At the DFT (r2SCAN) level, Co substituting for Ta in LaTaO4 (space group Cmc21) (1 in 4) shows a net spin moment of the cell of 2 μB and a largest spin moment on one atom of 1.385 μB.
At the TM level, the (100) surface of Rb2SrSn2Se4 (space group C2/m) (7.9 Å film) (remark: doubtful: it includes the strain energy of another functional's geometry) shows a surface energy of 0.24 J/m2.
According to MACE-MPA-0 (machine-learned potential), the orthorhombic Mo2CoB2(100) surface (space group Immm) (9.4 Å film) has a surface energy of 3.81 J/m2.
According to PBEsol+U, Cl incorporated on the O sublattice (4-fold site) in trigonal BaTiAs2O8 (space group P-3) (1 in 24) has a net spin moment of the cell of 1 μB and a largest spin moment on one atom of 0.279 μB.
According to TM, ScTlGeBr6 (space group P312) has a hole mass (harmonic mean over directions) of 4.611 m_e.
According to DFT (r2SCAN), a neutral vacant Si site in orthorhombic Zr2PdSi2 (space group Immm) (35-atom cell) has a density of states within about 0.4 eV of the Fermi level of 0.595 states/eV per atom.
According to DFT (r2SCAN), tetragonal Ca2Pd4CuAs3 (space group P-4m2) has a density of states within about 0.4 eV of the Fermi level of 0.464 states/eV per atom.
At the hybrid DFT (HSE06) level, the (010) surface of Zr2Ti2C3 (space group C2/m) (6.5 Å film) shows a work function of 3.02 eV.
At the DFT-PBEsol level, a neutral Te vacancy (site 3 of 6) in Hg3Zn5Te8 (space group Cm) (32-atom cell, from the pure elements) shows a formation energy of 3.02 eV.
According to MACE-MPA-0+D3(BJ) (machine-learned potential), a two-dimensional crystal of rhombohedral CaMgP2Se6 (space group R3) (4 layers) has a cleavage energy of 0.30 J/m2.
According to DFT (LDA), the tetragonal RhCo2(101) surface (space group P4/nmm) (10.0 Å film) has a density of states within about 0.2 eV of the Fermi level of 1.505 states/eV per atom, a spin polarisation near the Fermi level of -26.98 % and a largest spin moment on one atom of 1.832 μB.
According to hybrid DFT (HSE06), orthorhombic Sc2BiS (space group Pmmn) has a density of states within about 0.4 eV of the Fermi level of 0.402 states/eV per atom.